| formula | space group | case | theory | calculated energy band gap [eV] | experiment |
|---|---|---|---|---|---|
| orthorhombic Y2AlN3 | Immm, #71 | - | B3PW91 | 2.04 | - |
| rhombohedral YSc5AlN7 | R3m, #160 | - | r²SCANh | 1.00 | - |
| cubic Mn2CoSi | F-43m, #216 | using the Mn2RuSi cell parameters | HSE06 | 0.00 | - |
| rhombohedral NaAgPbSnCl6 | R3, #146 | - | WC | 3.16 | - |
| trigonal ordered Si0.5Ge0.5 | P3m1, #156 | +3% (0001) biaxial strain | M05-2X | 2.32 | Si0.5Ge0.5 (alloy, amorphous): optical gap = 1.45 eV (film, hydrogenated a-Si,Ge:H, about 50 at.% Ge, glow discharge, Tauc plot) |
| Pt2Ge3S2Se3 | R3m | at 0.5 GPa | HSE06 | 0.00 | - |
| rhombohedral ordered Mg0.5Zn0.5Se | R3m, #160 | - | GLLB-SC | 2.93 | - |
| tetragonal CoPdPt2Ni4Ge2Si2 | I4mm, #107 | - | HSE06 | 0.00 | - |
| hexagonal AgAlO2 | P63/mmc, #194 | +1.12% [11-20]/[0001] shear strain | HSE06 | 2.88 | unstrained AgAlO2 (β, cristobalite type): band gap = 2.95 eV |
| cubic perovskite BaNbO3 | Pm-3m, #221 | under 15 GPa pressure | HSE06 | 0.00 | - |
| trigonal ordered Mg0.5Zn0.5S0.25Se0.75 | P3m1, #156 | uniaxial strain ε = +2% along [11-20] | PBEsol | 1.44 | - |
| Sc2InAlN4 | P2/m | - | HSE06 | 2.58 | - |